Simulation summary

According to r2SCAN meta-GGA, Li substituting for Pd in Ba8Pd3Cu (space group R-3m) (1 in 6) has a lattice constant a of 9.380 Å, a c-axis lattice parameter of 22.61 Å, an average distance from the dopant site to its 6 nearest neighbors of 3.430 Å and a volumetric strain based on volume per atom of 1.990 %.

According to r2SCAN meta-GGA, In4Al3P7 (space group R3m) has a lattice constant a of 4.043 Å and a c-axis lattice parameter of 69.57 Å.